Simulation summary

## gaseous AsMe2(SMe)⁺, doublet, cation of: (methanethiolato)dimethylarsine
ωB97X-D3(BJ) results
As–C distance (center to ligand): 1.926 Å
As–S distance: 2.139 Å
∠C–As–C: 110 deg
C-As-S bond angle (min.): 105 deg
θ_max(C–As–S): 111 deg